Calculated properties

## free-standing (001) slab of tetragonal (P42/nmc) HfO₂ with 6 cation layers, indexed on a 3.6 × 3.6 × 5.2 Å cell, with 1 NH3 taken up on each face per 25 Å² cell
r2SCAN+rVV10 results
remark: not checked against measurements; the film left that phase as it relaxed, and what it became depends on the search
effective coordination number in cation layer 1 (counted from the surface, mean of both faces): 6.1
effective coordination number in cation layer 2 (counted from the surface, mean of both faces): 6.6
effective coordination number in cation layer 3 (counted from the surface, mean of both faces): 6.7

## a free-standing (011) film of 5 cation layers cut from antipolar orthorhombic (Pbca) ZrO2, indexed on a 10.1 × 5.3 × 5.1 Å cell, bare
r2SCAN+rVV10 results
remark: not checked against measurements
effective coordination number in cation layer 1 (counted from the surface, mean of both faces): 4.9
effective coordination number in cation layer 2 (counted from the surface, mean of both faces): 6.2
effective coordination number in cation layer 3 (counted from the surface, mean of both faces): 6.8

## isolated slab with 8 metal-atom layers built from bulk P21/c Hf₀.₅Zr₀.₅O₂ in the (1̄01) orientation, Hf and Zr in alternate planes, with 1 NH3 taken up on each face per 35 Å² cell
r2SCAN+rVV10 results
remark: not checked against measurements
effective coordination number in cation layer 1 (counted from the surface, mean of both faces): 5.5
effective coordination number in cation layer 2 (counted from the surface, mean of both faces): 6.8
effective coordination number in cation layer 3 (counted from the surface, mean of both faces): 6.7
effective coordination number in cation layer 4 (counted from the surface, mean of both faces): 6.8